Calculated properties

## gaseous MoO2Br2, name: dibromodioxomolybdenum
ωB97X-D3(BJ) results
Hirshfeld charge on Mo: 0.83 e
Hirshfeld net atomic charge on each oxygen: -0.29 e
Hirshfeld net atomic charge on each bromine: -0.12 e

## single Ru adatom on bare wurtzite ZnO(10-10), unreacted with the surface
HSE06+D3(BJ)//r2SCAN+rVV10 results
remark: the same calculation in r2SCAN+rVV10 missed its lab check; rests on an intact structure that is metastable against reacting with the surface
energy released on adsorbing a free atom from vacuum (positive if exothermic): 1.97 eV